Simulation summary

- rhombohedral ThCaAs2 (space group R-3m): HSE06 clamped-ion dielectric permittivity ε(∞) 11.48, frequency of the lowest Γ-point optical mode 106 1/cm, max. Gamma-point phonon frequency (incl. LO/TO splitting) 246 1/cm
- monoclinic Sb3S4Cl (space group C2/m): r²SCAN clamped-ion dielectric permittivity ε(∞) 16.05
- Na2ZrSe3 (space group C2/m): r²SCAN clamped-ion dielectric permittivity ε(∞) 6.60
- orthorhombic tungsten oxytribromide (WOBr3) (space group Immm): PBEsol clamped-ion dielectric permittivity ε(∞) 6.59, frequency of the lowest Γ-point optical mode 23 1/cm, max. Gamma-point phonon frequency (incl. LO/TO splitting) 744 1/cm, max. principal BEC of W 12.01 e, maximum principal refractive index n_max 3.02
- monoclinic NdSBr (space group P2_1/c): r²SCAN clamped-ion dielectric permittivity ε(∞) 5.01
- monoclinic ordered NaGa0.5Al0.5SiO4 (space group P2_1): r²SCAN clamped-ion dielectric permittivity ε(∞) 2.47, frequency of the lowest Γ-point optical mode 24 1/cm, max. Gamma-point phonon frequency (incl. LO/TO splitting) 1104 1/cm, average polar-mode frequency ⟨ω⟩ 86 1/cm
- VSbO4 (space group Cc): r²SCAN clamped-ion dielectric permittivity ε(∞) 6.93
- KSbP2S6 (space group P21): r²SCAN clamped-ion dielectric permittivity ε(∞) 5.79
- orthorhombic LaPbO2Cl (space group Cmcm): r²SCAN clamped-ion dielectric permittivity ε(∞) 4.56, frequency of the lowest Γ-point optical mode 78 1/cm, max. Gamma-point phonon frequency (incl. LO/TO splitting) 549 1/cm, average polar-mode frequency ⟨ω⟩ 120 1/cm
- NaOH (space group Pmn21): r²SCAN clamped-ion dielectric permittivity ε(∞) 2.17, frequency of the lowest Γ-point optical mode 98 1/cm, max. Gamma-point phonon frequency (incl. LO/TO splitting) 3744 1/cm
- rhombohedral magnesium aluminate (MgAl2O4) (space group R32): r²SCAN clamped-ion dielectric permittivity ε(∞) 2.27, frequency of the lowest Γ-point optical mode 75 1/cm, max. Gamma-point phonon frequency (incl. LO/TO splitting) 1110 1/cm [experiment: MgAl2O4 (Fd-3m): electronic permittivity 3 (from n squared)]
- monoclinic LiSbS2 (space group C2/c): r²SCAN clamped-ion dielectric permittivity ε(∞) 9.33, frequency of the lowest Γ-point optical mode 56 1/cm, max. Gamma-point phonon frequency (incl. LO/TO splitting) 336 1/cm, average polar-mode frequency ⟨ω⟩ 64 1/cm
- tetragonal calcium thioaluminate (CaAl2S4) (space group I-4): r²SCAN clamped-ion dielectric permittivity ε(∞) 4.32, frequency of the lowest Γ-point optical mode 100 1/cm, max. Gamma-point phonon frequency (incl. LO/TO splitting) 533 1/cm, average polar-mode frequency ⟨ω⟩ 144 1/cm
- Rb2MoO3(SeO3) (space group Pnma): r²SCAN clamped-ion dielectric permittivity ε(∞) 3.04, frequency of the lowest-lying optical mode 30 1/cm, max. Gamma-point phonon frequency (incl. LO/TO splitting) 949 1/cm, maximum principal refractive index n_max 1.79, max. principal BEC of Mo 6.71 e
- tetragonal TiCsF5 (space group P4/m): r²SCAN clamped-ion dielectric permittivity ε(∞) 2.22, frequency of the lowest Γ-point optical mode 38 1/cm, max. Gamma-point phonon frequency (incl. LO/TO splitting) 730 1/cm, frequency of the softest polar mode 71 1/cm, birefringence Δn at zero frequency 2.62
- Ra2SrCl6 (space group P-62m): r²SCAN clamped-ion dielectric permittivity ε(∞) 3.10
- hexagonal AuK5P2 (space group P6_3/mmc): r²SCAN clamped-ion dielectric permittivity ε(∞) 5.25
- trigonal Zn2SrN2 (space group P-3m1): r²SCAN clamped-ion dielectric permittivity ε(∞) 7.35, frequency of the lowest-lying optical mode 129 1/cm, max. Gamma-point phonon frequency (incl. LO/TO splitting) 519 1/cm, Sr vibrational wavenumber (in phase with its own images) 147 1/cm
- monoclinic Mg2Te3O8 (space group C2/c): HSE06 clamped-ion dielectric permittivity ε(∞) 3.47, frequency of the lowest Γ-point optical mode 61 1/cm, max. Gamma-point phonon frequency (incl. LO/TO splitting) 814 1/cm
- Li2WO4 (space group Pnma): r²SCAN clamped-ion dielectric permittivity ε(∞) 3.01, frequency of the lowest Γ-point optical mode -121 1/cm, max. Gamma-point phonon frequency (incl. LO/TO splitting) 949 1/cm
- monoclinic TlAsF4 (space group P2_1/m): HSE06 clamped-ion dielectric permittivity ε(∞) 2.29, frequency of the lowest Γ-point optical mode 9 1/cm, max. Gamma-point phonon frequency (incl. LO/TO splitting) 668 1/cm
- orthorhombic AlMgRbF6 (space group Imma): r²SCAN clamped-ion dielectric permittivity ε(∞) 1.92, frequency of the lowest-lying optical mode 26 1/cm, max. Gamma-point phonon frequency (incl. LO/TO splitting) 716 1/cm
- tetragonal AlNaS2 (space group I4/mcm): PBEsol clamped-ion dielectric permittivity ε(∞) 4.86, frequency of the lowest Γ-point optical mode 83 1/cm, max. Gamma-point phonon frequency (incl. LO/TO splitting) 488 1/cm, Na vibrational wavenumber (in phase with its own images) 129 1/cm
- Li2BaSrF6 (space group Fm-3m): r²SCAN clamped-ion dielectric permittivity ε(∞) 2.42, frequency of the lowest-lying optical mode -79 1/cm, max. Gamma-point phonon frequency (incl. LO/TO splitting) 536 1/cm